hexagonal YNi2In (space group P6_3/mmc) | r²SCAN | cell volume per atom 17.6 Å3/atom